r2SCAN ΔSCF on r2SCAN+rVV10 geometries gives a Hf atom (bonded to 4 N, and to O of the surface) of intact adsorbed Hf(NMe2)4 on amorphous HfO2 bearing 6.7 OH groups per square nanometer (surface coverage 0.84 nm⁻²) (remark: its lab check passed, but had no case like this; one small patch, and a learned potential made the glass; its calibration, in a metal, may not carry over; at best metastable, as a reacted form is lower; a bond of the surface opens; less sure for a transition metal in a compound) a core-level Hf 4f7/2 binding energy (from the vacuum level of the adsorbate-free surface, calibrated to one measured line) of 20.08 eV.